compound  space group  method  mean distance from In to its 12 nearest neighbours [Å]
In2Al2Cu2Ag  Amm2  r2SCAN  2.988